compound  space group  method  result
BaSrGeSe4  P21/m  r2SCAN+rVV10  bulk elastic modulus 34 GPa
calcium copper iridium oxide Ca2CuIrO6  C2/m  DFT-r2SCAN  bulk elastic modulus 110 GPa
tantalum tungsten germanide TaWGe  P-62m  DFT-r2SCAN  average volume per atom 15.9 Å^3/atom
Ga5Al2  P4/mbm  DFT-r2SCAN  reflectivity for light of wavelength 450 nm 90 %; reflectivity for light of wavelength 550 nm 90 %; reflectivity for light of wavelength 633 nm 91 %; reflectivity for light of wavelength 650 nm 91 %
Ba-Sr-Ir compound BaSr3Ir  P21  r2SCAN+rVV10  bulk elastic modulus 15 GPa
ScAgBi2  P4/nmm  r2SCAN+rVV10  plasma frequency 4.64 eV; v_F,rms 8.41 ×10⁵ m/s; resistivity–mean free path product (ρλ) 21.4 ×10⁻¹⁶ Ω m²; lowest free-carrier plasma energy 3.25 eV; Drude plasma energy (maximum over directions) 5.20 eV; ρλ product along the best axis 18.0 ×10⁻¹⁶ Ω m²
barium nickel copper phosphide Ba2NiCuP2  P-6m2  DFT-r2SCAN  Ba 5d projected DOS at the Fermi level (states/eV per Ba atom) 0.13; Ni 3d projected DOS at the Fermi level (states/eV per Ni atom) 0.76; Cu 3d projected DOS at the Fermi level (states/eV per Cu atom) 0.13; P 3p projected DOS at the Fermi level (states/eV per P atom) 0.34
Dy-Au-Al compound DyAu2Al2  P4/nmm  DFT-r2SCAN  Dy 5d PDOS per atom integrated over occupied states 2.1; occupied Dy 5d band centre relative to E_F -2.33 eV; Au 5d PDOS per atom integrated over occupied states 9.6; occupied Au 5d band centre relative to E_F -5.65 eV; Al 3p PDOS per atom integrated over occupied states 2.4; occupied Al 3p band centre relative to E_F -3.40 eV